Simulation summary

Q: What does DFT-r2SCAN give for ScZr2Ni2 (C2/m)?
A: The electron count per formula unit in the interstitial region is 0.08.

Task: estimate the r2SCAN+rVV10 result for Bi3AsS3 (P21/m).
Answer: volumetric mass density 6.99 g/cc

Q: What does DFT-r2SCAN give for Ag₂Pt₃ (Cm)?
A: The Bader volume averaged over Pt sites is 16.7 Å³ and the Bader volume averaged over Ag sites is 14.6 Å³.

Q: What does DFT-r2SCAN give for Ru₄NiP₃ (P6₃mc)?
A: The product of resistivity and electron mean free path along the least favourable axis is 22.8 ×10⁻¹⁶ Ω m².